Computed values

[MACE-MPA-0 (machine-learned potential)] Bi₄Ni (P4/nbm, tetragonal) (remark: without LO-TO splitting): highest Γ-point phonon frequency = 116 cm⁻¹
[revTPSS] GeBiSbS4 (R3m), +1% biaxial strain in the (0001) plane: calculated band gap = 0.21 eV
[r2SCAN] GeSi₄C₄Sn (P3m1, trigonal), -2% biaxial strain parallel to (101̄0): density of states N(E) averaged over approximately EF ± 0.2 eV = 0.078 states/eV per atom, E_strain = 12.69 meV/atom, average in-plane stress (σxx + σyy)/2 (tensile > 0) = -7.738 GPa
[PET-OMAD-S (machine-learned potential)] CdLi₃ (Fm3̄m, cubic), +1.5% [111] uniaxial strain: E_strain = 0.525 meV/atom, uniaxial stress (tension positive) = 0.642 GPa
[PBE] NbTaO₅ (C2/m, monoclinic), -1% [010] uniaxial strain: E_strain = 2.292 meV/atom, uniaxial stress (tension positive) = -4.585 GPa
[LAK] NiCoGe₄ (R3̄m, rhombohedral), in the RuNiGe₄ lattice: density of states N(E) averaged over approximately EF ± 0.2 eV = 0.303 states/eV per atom
[revPBE] RhNaO₂ (Fd3̄m, cubic): minimum optical phonon frequency ω_min at the Γ point (imaginary modes negative) = 166.7 cm⁻¹
[r2SCAN] BiKO₂ (R3̄m, rhombohedral): calculated lowest direct bandgap = 2.044 eV